HSE06 gives rhombohedral ordered Mg₀.₅Zn₀.₅Se in R3m a calculated energy band gap of 2.74 eV. HSE12 predicts that monoclinic YZrAs₂ (yttrium zirconium arsenide) in C2/m has a calculated energy band gap of 0.00 eV. vdW-DF2 gives La4SeS3F4 in Fmm2 a calculated energy band gap of 1.74 eV. HSE06 predicts that rhombohedral KBa₂InBr₆ (potassium barium indium bromide) in R3 has a calculated energy band gap of 4.53 eV.